{"formula": "rhombohedral Zr5Al2C3", "sg": "R-3m", "xc": "DFT (r2SCAN)", "formation energy per atom [eV atom⁻¹]": -0.81}
{"formula": "delafossite cuprous aluminate", "sg": "R-3m", "measured": "thermal conductivity = 3.5 W/(m K) (delafossite, 298 K)", "xc": "DFT (r2SCAN)", "lattice thermal conductivity along [001] at 300 K obtained by solving the BTE with r2SCAN force constants [W m-1 K-1]": 74.78, "phonon mean free path at which the normalized cumulative κ_L reaches 0.5 (BTE with r2SCAN, T = 300 K) [nm]": 83.4, "directionally averaged lattice thermal conductivity κ_l at 300 K for a monoisotopic composition (Peierls–Boltzmann equation, r2SCAN) [W m-1 K-1]": 63.33, "relative weight of four-phonon processes in the scattering of heat-conducting phonons at 300 K (r2SCAN Boltzmann transport) [%]": 9.1, "phonon thermal conductivity κ_ph in the direction where it is highest, from the Boltzmann equation with r2SCAN at 300 K [W m-1 K-1]": 74.78}
{"formula": "orthorhombic Mn3Al2B2", "sg": "Cmmm", "xc": "revTPSS", "formation energy per atom [eV atom⁻¹]": -0.44}
{"formula": "monoclinic InCrCl6", "sg": "C2", "xc": "r2SCAN, with HSE06's ε∞", "wavenumber of the highest vibrational mode at the Brillouin zone center with TO–LO splitting [cm⁻¹]": 361}
{"formula": "monoclinic ordered MgSiSb1.5P0.5", "sg": "C2", "xc": "DFT (r2SCAN)", "net magnetization [Bohr magnetons per atom]": 0.00}
{"formula": "rhombohedral Hf3N (0001) surface", "sg": "R-3c", "xc": "DFT (r2SCAN)", "specific surface energy [J m⁻²]": 2.33}
{"formula": "double perovskite La2FeCrO6", "sg": "P2_1/c", "xc": "r2SCAN+U", "density [g cm⁻³]": 6.65, "ΔE vs. competing phases [meV per atom]": 9}
{"formula": "tetragonal CuBeGaSe3", "sg": "I-42d", "xc": "r2SCAN+rVV10", "incompressibility [GPa]": 76}
{"formula": "YAu2Zn9", "sg": "I41/amd", "xc": "DFT (r2SCAN)", "calculated bandgap [eV]": 0.00}
{"formula": "orthorhombic CrPt5", "sg": "Cmmm", "xc": "r2SCAN+rVV10", "incompressibility [GPa]": 257}
{"formula": "B2 FeCo", "sg": "Pm-3m", "xc": "r2SCAN+rVV10", "⟨ε_2^inter⟩ (λ = 800–2500 nm)": 12.3, "mean absorption cross section per unit volume of a small sphere in water at wavelengths from 700 to 1350 nm [μm² per μm³]": 6.4, "mean absorption cross section per unit volume of a small sphere in water at wavelengths from 400 to 700 nm [μm² per μm³]": 13.4}
{"formula": "monoclinic Ca2Sn3O8", "sg": "C2/m", "case": "temperature: 300, mass of: Sn, mass: 47.9", "xc": "Boltzmann equation in PET-MAD, on a structure that the potential relaxed and DFT didn't, with Sn's mass set to 47.9", "κ_C/(κ_P + κ_C) at T = 300 K (MLIP-based phonon BTE, mass substitution on one element) [%]": 3.28, "Γ_4ph/Γ_total of heat-carrying modes (300 K, MLIP-based BTE, modified mass for one element) [%]": 3.8, "phonon mean free path at 50% cumulative lattice thermal conductivity at 300 K (BTE, machine-learning potential, one element's mass changed) [nm]": 48.2, "phonon BTE thermal conductivity in the a direction at 300 K from an ML potential with a modified mass for one atomic species [W m-1 K-1]": 8.12, "BTE-calculated LTC along the b axis at 300 K using a machine-learned force field with one element assigned a different mass [W m-1 K-1]": 12.88, "κ_lat,c (300 K, BTE, ML potential, mass substitution on one element) [W m-1 K-1]": 12.71}
{"formula": "Cd3BeTe4", "sg": "I-42m", "xc": "Meep, on r2SCAN+rVV10 with the gap of HSE06", "metalens zone efficiency at 633 nm [%]": 77.8}
{"formula": "rhombohedral Rb4MgF6", "sg": "R-3c", "xc": "hybrid DFT (HSE06)", "calculated bandgap [eV]": 7.85}
{"formula": "tetragonal Zr4TaN4", "sg": "I4/m", "xc": "r2SCAN+rVV10", "formation energy per atom [eV atom⁻¹]": -1.74}
{"formula": "hexagonal ZnWN2", "sg": "P6_3/mmc", "xc": "DFT (r2SCAN)", "formation energy per atom [eV atom⁻¹]": -0.41}